Simulation summary

Within HSE06 hybrid DFT, the point defect V_{Al}^{×} (site 3 of 4) in Al2As2GaSb (space group P1, #1) (48-atom cell, chemical potentials of the pure elements) (remark: doubtful: it includes the strain energy of another functional's geometry) is found to have a formation enthalpy of 4.17 eV. The (100) surface of Mg3S2Se (space group Immm) (3.7 Å film) was studied in HSE12s, where its theoretical VBM–CBM gap equals 3.02 eV. Within HSE06 hybrid DFT, B3N6NaPb2Sr2 (space group Fmmm, #69) is found to have a transverse wave speed cT in a polycrystalline solid of 2.721 km/s and a ΘD (elastic) of 362.6 K. The (0 1 0) surface of HfN5Sc4 (space group Immm, #71) (6.7 Å thick film) was studied in r2SCAN+SOC, where its DOS near EF (about ±0.2 eV) equals 0.170 states/eV per atom. Within HSE06 hybrid DFT, the (1 0 0) surface of HgS (mercuric sulfide) (space group Pmmn, #59) (6.3 Å thick film) is found to have a VBM depth below vacuum of 6.34 eV. Measurements on HgS (phase not stated) find an ionisation energy of 5.9 eV (photoelectric threshold). Within r2SCAN+SOC, the point defect Ga_{Cd} (site 3 of 3) in Cd3MgO8Zn4 (space group Pm, #6) (sublattice concentration 1/6) (remark: doubtful: it includes the strain energy of another functional's geometry) is found to have a substitution energy of -1.67 eV. Within optB88-vdW, Ba2IrNiZn6 (space group R-3m) (remark: doubtful: it includes the strain energy of another functional's geometry) is found to have a formation energy per atom of -0.33 eV atom⁻¹. Within DFT (PBEsol), the (10-10) surface of NiPtY (space group P-62m, #189) (5.9 Å thick film) is found to have a WF of 3.51 eV. As2CoRh (space group P21/m, #11) was studied in WC, where its cell volume per atom equals 14.5 A^3/atom. Within r2SCAN meta-GGA, the (11-20) surface of Cu7Pd2 (space group P-31m, #162) (6.8 Å thick film) is found to have a mean distance to the closest neighbouring atom of 2.475 Å, a separation of the film's two opposite outermost atomic planes of 5.638 Å and a minimum nearest-neighbour distance of 2.437 Å. PdPt3Se3Te5 (space group R3, #146) was studied in MACE-MPA-0 (machine-learned potential), where its transverse wave speed cT in a polycrystalline solid equals 1.646 km/s and its ΘD (elastic) equals 193.4 K. The (1 0 0) surface of orthorhombic gadolinium aluminate (10.6 Å thick film) was studied in DFT (PBEsol), where its specific surface energy equals 1.56 J/m^2. Within HSE06 hybrid DFT, the point defect V_{O}^{×} in BiCa2O6Ta (space group R-3, #148) (cell size N_atoms = 30) (remark: doubtful: the cells may differ in a second way, such as a distortion that only some of them made, so their differences needn't come from the stated change) is found to have a theoretical largest gap near EF of 1.886 eV and a theoretical ε(lowest unoccupied) − ε(highest occupied) of 1.886 eV. Cs5CuSb2 (space group R-3m, #166) was studied in TPSS (remark: doubtful: it includes the strain energy of another functional's geometry), where its formation energy per atom equals -0.34 eV atom⁻¹. The point defect Br_{i}^{×} in Br5CsSn2 (space group Fmmm, #69) (32-atom cell, chemical potentials of the pure elements) was studied in r2SCAN meta-GGA, where its formation enthalpy equals 0.95 eV. Within r2SCAN meta-GGA, NbSn2Te2S2Se2 (space group Cm) (remark: doubtful: it includes the strain energy of another functional's geometry) is found to have a NbSn2S4Se2–NbSn2Te4Se2 mixing energy (C2/m endmembers as reference) of -3.615 meV/atom. Within r2SCAN meta-GGA, ordered Sn0.1Ge0.8Si0.1 (space group R3m, #160) is found to have a DOS near EF (about ±0.4 eV) of 0.039 states/eV per atom. Within HSE12s, P substituting for Zn in ZnTe (space group F-43m) (1 in 16) (remark: doubtful: the cell's symmetry or starting geometry may have kept it from a lower structure) is found to have a theoretical largest gap near EF of 0.538 eV. Experiment gives undoped ZnTe (F-43m) a band gap of 2.26 eV (bulk). V3W3Mo2 (space group Immm) was studied in PET-OMat-S (machine-learned potential), where its cell volume per atom equals 15.0 A^3/atom. Within DFT-LDA, the (1 1 0) surface of Al5Co4Pt (space group P4/mmm, #123) (7.9 Å thick film) is found to have a DOS near EF (about ±0.2 eV) of 0.791 states/eV per atom, a spin polarization near EF of -0.99 % and a maximum local spin moment of 0.194 μ_B. Au2InMg7 (space group I4/mmm, #139) was studied in GAM, where its DOS near EF (about ±0.4 eV) equals 0.366 states/eV per atom. Within SG4, the (0 1 0) surface of ordered Zr0.4Ti0.6N (space group Immm, #71) (6.6 Å thick film) is found to have a WF of 2.49 eV. Within HSE06 hybrid DFT, the (001) surface of HfPd2Au6 (space group C2/m) (12.3 Å film) (remark: doubtful: it includes the strain energy of another functional's geometry) is found to have a specific surface energy of 1.06 J/m^2. Ir6LaSi6Sr2 (space group Fmmm, #69) was studied in BLYP (remark: doubtful: it includes the strain energy of another functional's geometry), where its SrIr2Si2–LaIr2Si2 mixing energy (I4/mmm endmembers as reference) equals 0.736 meV/atom. Within r2SCAN meta-GGA, the point defect V_{Mn}^{×} (site 1 of 2) in Mn2Ni (space group Pnma, #62) (cell size N_atoms = 24) is found to have a DOS near EF (about ±0.4 eV) of 0.905 states/eV per atom, a spin polarization near EF of -2.00 %, a total spin magnetic moment of the cell of 56.12 μ_B and a maximum local spin moment of 3.532 μ_B. The (0 1 0) surface of AlB2GaP4 (space group Cm, #8) (5.2 Å thick film) was studied in PET-OMat-S (machine-learned potential), where its specific surface energy equals 0.94 J/m^2. The point defect Sb_{Si} in CCr2La2Si2 (space group I4/mmm, #139) (10% Sb substitution) was studied in vdW-DF-cx, where its DOS near EF (about ±0.4 eV) equals 0.891 states/eV per atom. Within DFT (PBEsol), Al2GeLa2O10Si (space group C2, #5) is found to have a CBM effective mass of 0.45 m_e. The (0 1 0) surface of AlAsGa2Se3 (space group Cm, #8) (3.9 Å thick film) was studied in DFT-LDA, where its VBM depth below vacuum equals 5.94 eV. The (0 0 1) surface of CuHf2Si4 (space group Cmcm, #63) (7.3 Å thick film) was studied in PET-OMAD-S (machine-learned potential), where its specific surface energy equals 1.91 J/m^2. Within DFT-LDA, PtTe (space group R-3m, #166) is found to have a DOS near EF (about ±0.4 eV) of 0.444 states/eV per atom. The (1 1 0) surface of Heusler GdInPd2 (4.8 Å thick film) was studied in r2SCAN meta-GGA (remark: doubtful), where its DOS near EF (about ±0.2 eV) equals 0.474 states/eV per atom.